crystal & symmetry & case & functional & remark & result \\
\hline
SnBe2SiAs4 & No. 82 & substitutional Cr on the Sn site & r2SCAN with HSE06 band edges & - & emission width at 300 K (hole capture at charge -1) 0.21 eV \\
Ca6Sb2AsP & P21/c & As vacancy & r2SCAN+rVV10 with HSE06 band edges & - & emission width at 300 K (electron capture at charge +2) 0.33 eV \\
Sr2TiO(PO4)2 & Cc & interstitial H & r2SCAN with HSE06 band edges & further charges may be stable & emission width at 300 K (hole capture at charge 0) 0.73 eV \\
BeHgTe2 & No. 122 & Hg self-interstitial & r2SCAN+rVV10 with HSE06 band edges & further charges may be stable & emission width at 300 K (hole capture at charge 0) 0.25 eV \\
CdZnSe2 & P-4m2 & F on Se's site & r2SCAN+rVV10 with HSE06 band edges & - & emission width at 300 K (hole capture at charge -1) 0.40 eV \\
TiSn3O8 & Immm & V on Sn's site, site 2b at 0 0.5 0.5 & hybrid DFT (HSE06) & - & emission width at 300 K (hole capture at charge -1) 0.67 eV \\
CdHgMg2S4 & No. 121 & substitutional Fe on the Mg site & r2SCAN with HSE06 band edges & further charges may be stable & emission width at 300 K (hole capture at charge 0) 0.32 eV \\
DyBi2O4I & P4/mmm & Bi on Dy's site & r2SCAN with HSE06 band edges & further charges may be stable & emission width at 300 K (electron capture at charge +1) 0.51 eV \\
PtMgSr3O6 & No. 167 & substitutional Li on the Mg site & r2SCAN with HSE06 band edges & further charges may be stable & emission width at 300 K (electron capture at charge 0) 0.54 eV \\
silicon dicarbodiimide & No. 224 & N vacancy & hybrid DFT (HSE06) & The perfect crystal gains by a distortion that a defect or a carrier set off in another calculation, so it is probably unstable at 0 K, and these numbers are for the undistorted form; From another starting structure this defect rearranged the whole cell, so a lower form exists, its energies are upper limits, and its levels may be wrong & emission width at 300 K (hole capture at charge 0) 1.10 eV \\
ScBiSr2O6 & No. 14 & Sc antisite on the Bi site & r2SCAN with HSE06 band edges & - & emission width at 300 K (electron capture at charge -1) 0.60 eV \\
corundum-type Ta2Mg4O9 & - & substitutional Cl on the O site, site 12g at 0.03 0.35 0.92 & hybrid DFT (HSE06) & - & emission width at 300 K (hole capture at charge 0) 0.74 eV \\